We ran r2SCAN+rVV10 on an MFM capacitor at V = 0 (film: Pca21 ZrO2 (001), both electrodes: TiN (111) with Ti termination) (8 cation planes thick, rock-salt TiN strained to fit the film, abrupt single-domain model, polarization counted from cubic fluorite, with 1/2 H added for each outermost cation at its top interface, polarized away from the top interface, at the interface that the polarization points toward) (remark: not checked against measurements; the film reconstructed here) and found that its interfacial O–Ti contact density (O in the film, Ti in the electrode) is 22.5 per nm², its min. contact length (film O to electrode Ti) is 2.01 Å, its mean contact distance between the film's oxygen and the electrode's titanium atoms is 2.15 Å, its interfacial Zr–Ti contact density (Zr in the film, Ti in the electrode) is 22.5 per nm², its min. contact length (film Zr to electrode Ti) is 2.74 Å and its mean contact distance between the film's zirconium and the electrode's titanium atoms is 3.19 Å.

When a capacitor stack at 0 V (film: wurtzite Zn0.67Mg0.33O (0001), both electrodes: Ti-terminated TiB2 (0001)) (8 cation planes thick, ordered alloy with zigzag chains of the rarer cation, AlB2-type TiB2 strained to fit the film, single domain, at the interface that the polarization points toward) is calculated with r2SCAN+rVV10 (remark: not checked against measurements; the electrode is strained by up to 7.3%; an interface reacted; the film reconstructed here), the interfacial O–Ti contact density (O in the film, Ti in the electrode) is 33.0 per nm², the min. contact length (film O to electrode Ti) is 2.02 Å, the mean contact distance between the film's oxygen and the electrode's titanium atoms is 2.05 Å, the interfacial Mg–Ti contact density (Mg in the film, Ti in the electrode) is 11.0 per nm², the min. contact length (film Mg to electrode Ti) is 2.99 Å and the mean contact distance between the film's magnesium and the electrode's titanium atoms is 3.01 Å.

We ran r2SCAN+rVV10 on an orthorhombic (Pca2_1) Hf0.5Zr0.5O2(001) ferroelectric capacitor with Mo(110) electrodes at zero bias (8 cation planes thick, ordered alloy, bcc Mo strained to fit the film, abrupt single-domain model, polarization counted from cubic fluorite, with Ti in place of the metal of the electrode's first plane at its top interface, polarized toward the top interface, at the interface that the polarization points toward) (remark: not checked against measurements; the film reconstructed here) and found that its interfacial O–Ti contact density (O in the film, Ti in the electrode) is 22.7 per nm², its min. contact length (film O to electrode Ti) is 1.97 Å, its mean contact distance between the film's oxygen and the electrode's titanium atoms is 2.18 Å, its interfacial Zr–Ti contact density (Zr in the film, Ti in the electrode) is 15.1 per nm², its min. contact length (film Zr to electrode Ti) is 2.69 Å and its mean contact distance between the film's zirconium and the electrode's titanium atoms is 3.22 Å.